Computed values

* GaB2As2Sb in Imm2: DFT-HSE06 (remark: doubtful: it includes the strain energy of another functional's geometry) formation energy per atom 0.08 eV per atom